Computed values

compound  symmetry  case  method  remark  result
Na2SnS3  C2/m  (111) slab  r²SCAN+rVV10  -  surface energy per unit area 0.56 J m-2
Sr4Sm4Ga3AlO16  P-1  (001) slab, against: CdTe  G₀W₀@r²SCAN, with the vacuum from r²SCAN  4f levels left out  IP (G0W0) 5.82 eV; G0W0 electron affinity -0.45 eV
CuMg2InW4O16  C2  -  HSE  -  calculated bandgap energy 2.77 eV
TlBiO3  Pca2_1  -  HSE  -  calculated bandgap energy 1.81 eV
LiB22N22  P-1  -  r²SCAN+rVV10  -  heat of formation -1.34 eV/atom
La2Ta2O7Cl2  C2/m  -  r²SCAN  -  bulk elastic modulus 88 GPa
LiNdCl4  I4_1/a  (100) slab  r²SCAN+rVV10  perhaps lowered by a distortion  surface energy per unit area 0.34 J m-2
TiVAl2  I4/mmm  -  GGA-PBEsol  -  volumetric mass density 4.29 g/cm^3; energy relative to the most stable decomposition products 30 meV/atom; total DOS at the Fermi energy 0.73 per eV per atom
Sr29Ac2O32  C2/m  -  r²SCAN  -  volumetric mass density 5.24 g/cm^3; energy relative to the most stable decomposition products 31 meV/atom; energy of cohesion 5.38 eV/atom
tau-boride Co21Al2B6  -  -  r²SCAN  -  calculated bandgap energy 0.00 eV
TiFeOs2Al2  P-3m1  (11-20) slab  r²SCAN  -  work function 4.72 eV
MgCd2BeS4  Pc  (230) slab  r²SCAN  perhaps lowered by a distortion  surface energy per unit area 0.50 J m-2